First-principles data

Task: estimate the r2SCAN+D4 result for the tetragonal MgAgCu2 (100) surface [I-4m2, tetragonal] (3.8 Å film).
Answer: work function 3.74 eV

Q: What does LDA give for monoclinic CsTlO2 [C2/m, monoclinic] (remark: doubtful)?
A: The hole mass (harmonic mean over directions) is 1.506 m_e.